compound & space group & method & formation energy per atom [eV/atom] \\
\hline
SrZrPt2Zn2 & P-3m1 & r2SCAN meta-GGA & -0.80 \\